Calculated properties

calcium copper oxide (Ca2CuO3) in Immm, Bi dopant on a Cu site (Bi_Cu), 20% Bi doping / r2SCAN / electronic density of states near the Fermi level (within about 0.4 eV): 0.160 states/eV per atom
Ta2Si in I4/mcm, K substituting for Ta, 1 in 16 / PET-OMat-S (machine-learned potential) / substitutional energy: 6.3 eV
MoCoGe in Pnma, (001) surface, 10.4 Å film / r2SCAN / surface formation energy: 2.4 J/m²
Ta4Pt5Zn intermetallic in P4/mmm / PBEsol (remark: without LO-TO splitting) / highest phonon wavenumber at q = 0 (without LO–TO splitting): 204 cm^-1
2H-BaNiO3 in P63/mmc, Rh dopant on a Ni site (Rh_Ni), 1 of 6 replaced / OFR2 (remark: doubtful: it includes the strain energy of another functional's geometry) / substitutional energy: 0.7 eV
manganese cobalt telluride (Mn4CoTe6) in R-3 / HSE06 / net spin moment: 1.7 μB/atom
ScRuNiSi2 in I-4m2, neutral Si-on-Ni antisite, 25-atom cell, from the pure elements / LDA (remark: doubtful: it includes the strain energy of another functional's geometry) / defect formation energy: 1.2 eV
Ni6GeTe2 in I4mm, S substituting for Te (8-fold site), 1 in 8 / EV93 / electronic density of states near the Fermi level (within about 0.4 eV): 0.666 states/eV per atom
yttrium copper selenide (Y2CuSe) in R-3m, neutral vacancy on the Cu sublattice (V_Cu), 28 atoms per supercell, pure elements as reference / r2SCAN / defect formation energy: 0.4 eV
UIrSn intermetallic in P-62m, neutral Ir-on-U antisite (Ir_U), supercell size: 27 atoms / PBEsol / average outward movement of the atoms coordinating the defect site: 0.037 Å / largest displacement of a host atom: 0.642 Å
EuCuOSe in P4/nmm, (100) slab, slab thickness = 3.9 Å / HSE06 (remark: doubtful: it includes the strain energy of another functional's geometry) / surface formation energy: 0.6 J/m²
CsGaBiH in P3m1, neutral H interstitial, 36-atom cell / r2SCAN+D4 / theoretical energy gap between occupied and unoccupied states: 0.000 eV
Li3BrI2 in Imm2, (100) slab, slab thickness = 10.9 Å / r2SCAN / electron affinity χ: 1.7 eV
hafnium platinum silicide (HfPtSi) in Pnma, Zr dopant on a Hf site (Zr_Hf), 1 of 8 replaced / PBEsol / substitutional energy: -0.2 eV
Sr3SSe2 in P-3m1, (11-20) slab, slab thickness = 4.3 Å / r2SCAN+D3(BJ)-ATM / ionization potential: 4.8 eV
AlBiTaNbO8 in P2 / r2SCAN / formation enthalpy: -2.7 eV/atom